formula, system, functional, closest Ni-Mo approach [Å], Bader charge of the Ni solute [e], normal expansion relative to the clean grain boundary [Å]
Ni in bcc Mo (at the Σ13 (510)[001] STGB), "interstitial segregant, 3.95 atoms/nm² of boundary", r²SCAN, 2.48, -0.78, 0.29